Calculated properties

Crystal & Space group & System & Theory & Remark & Result \\
\hline
CsRhSe$_{2}$(11$\bar{2}$0) surface & P$\bar{3}$m1 & 7.7 Å film & HSE06 hybrid DFT & - & theoretical band gap 1.29 eV \\
BaPtTe & P63/mmc & neutral Pt vacancy, 24-atom cell, from the pure elements & SevenNet-l3i5 (machine-learned potential) & - & formation energy E$_{f}$ 0.00 eV \\
SrCu4Sn & F-43m & Fe substituting for Cu, 1 in 16 & DFT (PBEsol) & doubtful: the moment doesn't fit the electron count, so bands are partly filled on this k-mesh & total spin moment per cell 3.126 μ_B; largest on-site spin moment 2.627 μ_B \\
VPd$_{6}$Cu$_{5}$(010) surface & Cmmm & 17.5 Å film & DFT (PBEsol) & - & DOS within ~0.2 eV of E$_{F}$ 0.561 states/eV per atom \\
CuGa$_{2}$Te$_{4}$ & - & slab cut parallel to the (101) plane, about 10 Å thick (on the ordered crystal's own axes), with Se for the outermost Te & v2-sregTM & - & vacuum work function 5.46 eV \\
Co$_{4}$ZnAl$_{5}$(110) surface & P4/mmm & 8.0 Å film & vdW-DF & doubtful: it includes the strain energy of another functional's geometry & γ$_{surf}$ 1.56 J m⁻² \\
Cu$_{2}$SiSeTe$_{2}$(110) surface & Cmc2$_{1}$ & 12.1 Å film & DFT (PBEsol) & - & electron affinity (EA) 4.66 eV \\
Pd8AuSn6 & R-3 & (0001) surface, 10.9 Å film & DFT (PBEsol) & - & average nearest-neighbor distance 2.641 Å; extent of the slab's atomic coordinates along the surface normal 8.666 Å; shortest interatomic distance 2.605 Å \\
LaNi$_{4}$In$_{6}$(100) surface & I$\bar{4}$2m & 10.0 Å film & DFT (PBEsol) & - & γ$_{surf}$ 1.47 J m⁻² \\
Zr5Zn2Sn & Fmmm & neutral Zn vacancy (site 1 of 2), 32-atom cell & HSE06 hybrid DFT & - & DOS within ~0.4 eV of E$_{F}$ 0.946 states/eV per atom \\
bismuth orthovanadate & Pnna & neutral O monovacancy (v$_\text{O}$) (3-fold site), 48-atom cell & r²SCAN+D3(BJ)-ATM & doubtful & theoretical max. energy gap near E$_{F}$ 1.456 eV \\
Au$_{3}$In$_{4}$Sn$_{2}$ & P$\bar{3}$m1 & neutral Sn monovacancy (V$_\text{Sn}$), 36-atom cell, from the pure elements & SOGGA & doubtful: it includes the strain energy of another functional's geometry & formation energy E$_{f}$ 1.19 eV \\